Calculated properties

Mg2SnS4 (Pnma), Au substituting for Mg (site 1 of 2), 1 in 8 | DFT (r2SCAN) (remark: doubtful: it includes the strain energy of another functional's geometry) | substitutional energy: 4.36 eV